DFT results

Ca4S3 (10-11) surface [R-3m], d_slab = 10.2 Å by DFT-LDA (remark: doubtful: it includes the strain energy of another functional's geometry) => surface energy 1.13 J/m²
TaSi2C3 (110) surface [Cmc2_1], d_slab = 14.7 Å by HSE06 hybrid DFT (remark: doubtful: it includes the strain energy of another functional's geometry) => surface energy 2.52 J/m²
Pd3Cu (0001) surface [P6_3/mmc], d_slab = 4.4 Å by DFT-LDA (remark: doubtful: it includes the strain energy of another functional's geometry) => surface energy 1.82 J/m²
inverse Heusler Mn2FeGa (110) surface [F-43m], d_slab = 6.0 Å by HSE06 hybrid DFT (remark: doubtful: it includes the strain energy of another functional's geometry) => surface energy 0.95 J/m²
RuZn2Si (10-10) surface [P6_3/mmc], d_slab = 10.3 Å by DFT (PBEsol) => surface energy 2.05 J/m²
ScGeSe (100) surface [P4/nmm], d_slab = 5.5 Å by r2SCAN+rVV10 => surface energy 1.39 J/m²
Sc3AsTe2 [C2/c], (010) surface, 12.0 Å film by r2SCAN meta-GGA => surface energy 1.17 J/m²
Y5SbBi4 (110) surface [I4/m], d_slab = 13.9 Å by MACE-MPA-0 (machine-learned potential) => surface energy 0.74 J/m²
MgAu2AgAl2 (10-10) surface [P-3m1], d_slab = 11.6 Å by r2SCAN meta-GGA => surface energy 1.20 J/m²
ordered Mg0.5Cd0.5S0.5Se0.5 (010) surface [Pmc2_1], d_slab = 21.5 Å by r2SCAN meta-GGA => surface energy 0.40 J/m²
Pt2PdSi4 (10-11) surface [R-3m], d_slab = 9.9 Å by HISS (remark: doubtful: it includes the strain energy of another functional's geometry) => surface energy 1.14 J/m²
wurtzite cadmium(II) selenide (10-10) surface, d_slab = 14.9 Å by DFT (PBEsol) => surface energy 0.30 J/m²
ordered MgS0.5Te0.5 (110) surface [I-42d], d_slab = 6.4 Å by PET-OMAD-S (machine-learned potential) => surface energy 0.47 J/m²
YNbN2 (010) surface [Pnma], d_slab = 4.9 Å by HSE06 hybrid DFT (remark: doubtful: it includes the strain energy of another functional's geometry) => surface energy 2.08 J/m²
TiSiC2 (010) surface [Pmc2_1], d_slab = 11.9 Å by r2SCAN meta-GGA => surface energy 2.29 J/m²
SrMgGa4 (11-20) surface [P-6m2], d_slab = 6.6 Å by DFT (PBEsol) => surface energy 0.77 J/m²
ordered Mg0.75Zn0.25O (010) surface [Cm], d_slab = 8.2 Å by rigid-ion Morse (force field) => surface energy 1.27 J/m²
NiAgCu4 (10-10) surface [P-3m1], d_slab = 9.0 Å by SevenNet-l3i5 (machine-learned potential) => surface energy 1.11 J/m²
Al4Si (001) surface [I4/m], d_slab = 14.1 Å by DFT-LDA (remark: doubtful: it includes the strain energy of another functional's geometry) => surface energy 1.02 J/m²
AuInSn2 (11-20) surface [R3m], d_slab = 4.3 Å by DFT (PBEsol) => surface energy 0.61 J/m²
RuPtO4 (010) surface [P2_1/c], d_slab = 9.0 Å by r2SCAN+SOC (remark: doubtful: it includes the strain energy of another functional's geometry) => surface energy 1.81 J/m²
Y4PdCu2Zn (11-20) surface [R-3m], d_slab = 7.3 Å by SevenNet-l3i5 (machine-learned potential) => surface energy 0.75 J/m²
CrRu5Al4 (110) surface [P4/mmm], d_slab = 6.3 Å by r2SCAN+rVV10 (remark: doubtful: it includes the strain energy of another functional's geometry) => surface energy 2.79 J/m²
CaNbO3 [Pnma], (100) surface, 11.3 Å film by r2SCAN meta-GGA => surface energy 1.43 J/m²
NbWMn4 (10-10) surface [P-3m1], d_slab = 12.2 Å by DFT (PBEsol) (remark: doubtful: the cells may be in different spin or electronic states, so their differences needn't come from the stated change) => surface energy 3.53 J/m²
BaIrAs2 (001) surface [Cmcm], d_slab = 6.8 Å by DFT (PBEsol) => surface energy 0.82 J/m²
Sc3HfSn2C2 [P3m1], (11-20) surface, 8.3 Å film by r2SCAN+SOC (remark: doubtful: it includes the strain energy of another functional's geometry) => surface energy 1.79 J/m²
KO3I (010) surface [P2_1/m], d_slab = 6.4 Å by PET-MAD-S 1.6 (machine-learned potential) => surface energy 0.23 J/m²
ordered W0.5Mo0.5 (100) surface [P4/nmm], d_slab = 6.7 Å by EAM (force field) => surface energy 2.37 J/m²
Co4NiCu2 (11-20) surface [R3m], d_slab = 3.7 Å by r2SCAN+rVV10 (remark: doubtful: it includes the strain energy of another functional's geometry) => surface energy 2.61 J/m²
TiPdNiGa (110) surface [F-43m], d_slab = 8.5 Å by r2SCAN meta-GGA => surface energy 1.62 J/m²
Zr2Ir6B (111) surface [Fm-3m], d_slab = 13.9 Å by HSE06 hybrid DFT (remark: doubtful: it includes the strain energy of another functional's geometry) => surface energy 2.69 J/m²